First-principles data

With HSE06, we obtain for a (010) film of PdNiSn (about 9 Å thick (on the ordered crystal's own axes), with Cu for the outermost Pd) a calculated VBM–CBM gap of 0.00 eV.
Calculations on a (110)-oriented surface of ordered Mg0.5Zn0.5Se [No. 122] (slab thickness = 4.1 Å) with HSE06 yield a calculated VBM–CBM gap of 3.76 eV.
Calculations on Ni2AuSn2 [No. 156] with HSE12+SOC yield a calculated VBM–CBM gap of 0.00 eV.
Calculations on InGa2BP4 [No. 38] with GLLB-SC yield a calculated VBM–CBM gap of 0.95 eV.
With HSE06, we obtain for a (110)-oriented surface of Ir2PdGa3 [No. 123] (slab thickness = 8.2 Å) a calculated VBM–CBM gap of 0.00 eV.
With HSE06, we obtain for Ta2AuAl [No. 99] a calculated VBM–CBM gap of 0.00 eV.
With HSE06, we obtain for Hf5Cr3Zn4N4 [No. 8] a calculated VBM–CBM gap of 0.00 eV.
With r²SCAN, we obtain for a (0001)-oriented surface of Ta [No. 194] (slab thickness = 13.7 Å) a calculated VBM–CBM gap of 0.00 eV. Experimentally, bulk Ta (Im-3m) has a band gap of 0 eV (a metal, no gap).